First-principles data

Compound, Case, Functional, Remark, O-H separation at the saddle point (bond formed in the reaction) [angstrom], O-H separation at the saddle point (bond broken in the reaction) [angstrom], "O-Ti distance at the transition state, a bond that the reaction breaks, shorter of two [angstrom]", "O-Ti interatomic distance at the saddle point, longer of two bonds the reaction breaks [angstrom]", Lower bound on the barrier's imaginary frequency along the reaction coordinate at the transition state [cm-1]
bare anatase TiO2(001) surface, "etch step *OH + *OH → *O + H2O(g) (H2O forming from OH and a neighbouring OH; once the site has reacted with 2 HBr), 1.28 nm² surface cell", r2SCAN+rVV10, "the reference surface relaxed to a lower form; the saddle covers only a later part of the step; the surface is metastable, as it has a lower form", 1.36, 1.09, 1.93, 4.00, 582